Simulation summary

Task: estimate the r²SCAN result for Pt_Si at the extrinsic Frank partial in cubic elemental silicon (space group Fd3̄m, no. 227) (Burgers vector 1/3⟨111⟩, line along ⟨110⟩, fault plane (111), core structure: 5/7 ring, with every atom fourfold, one defect per 15.4 Å of line) (remark: this method missed its lab check).
Answer: dislocation binding energy for a Fermi level 0.16 eV above the valence band maximum, positive if attractive 1.34 eV and dislocation binding energy for a Fermi level 0.42 eV above the valence band maximum, positive if attractive 1.42 eV

Task: estimate the HSE06 on r2SCAN geometries result for Ni substituting for Ga at a c-type threading screw dislocation (TSD) in hexagonal gallium mononitride (space group P6₃mc, no. 186) ([0001] Burgers vector, [0001] line, energetically preferred core among those found, defect–defect distance along the line 10.4 Å) (remark: the same calculation in r2SCAN missed its lab check in Si).
Answer: segregation energy to the dislocation for charge state 0, sign chosen so that positive means attraction 2.45 eV and segregation energy to the dislocation for charge state -1, sign chosen so that positive means attraction 1.49 eV

Q: What does r²SCAN give for Fe substituting for Ga at the Ga core of a 90° Shockley partial in cubic gallium monoarsenide (space group F4̄3m, no. 216) (Burgers vector 1/6⟨112⟩, line along ⟨110⟩, glide plane (111), core structure: glide set, with the double-period reconstruction, one defect per 16.0 Å of line) (remark: this method missed its lab check in Si; includes the potential of a charged line, which depends on the cell)?
A: The segregation energy to the dislocation for charge state -1, sign chosen so that positive means attraction is 0.09 eV.

Q: What does HSE06 on r2SCAN geometries give for Si interstitial at the Si core of the vacancy-type Frank partial in hexagonal carborundum (space group P6₃mc, no. 186) (4H polytype, b = 1/4[0001], line direction ⟨11-20⟩, fault plane (0001), lowest-energy core found, one defect every 12.3 Å along the line) (remark: the same calculation in r2SCAN missed its lab check in Si; the core shifts or is rebuilt, so it depends on the defects' spacing)?
A: The Eb to the dislocation (Eb > 0 attractive), EF at midgap, q_core = +1, q_bulk = +2 is 5.61 eV and the segregation energy to the dislocation for charge state +2, sign chosen so that positive means attraction is 5.32 eV.

Q: What does RPBE on PBEsol geometries give for titanium replacing molybdenum at the pure edge (1/2)⟨111⟩ dislocation in cubic molybdenum (space group Im3̄m, no. 229) (slip vector 1/2⟨111⟩ on (110), line sense along ⟨112⟩, one defect per 7.7 Å of dislocation length) (remark: the same calculation in r2SCAN missed its lab check in other metals)?
A: The segregation energy to the dislocation, sign chosen so that positive means attraction is 0.14 eV.

Q: What does GGA-PBEsol give for aluminum replacing tungsten at the pure screw (1/2)⟨111⟩ dislocation in cubic wolfram (space group Im3̄m, no. 229) (1/2⟨111⟩ dislocation, line along ⟨111⟩, one defect every 8.2 Å along the dislocation) (remark: the same calculation in r2SCAN missed its lab check)?
A: The segregation energy to the dislocation, sign chosen so that positive means attraction is 0.48 eV.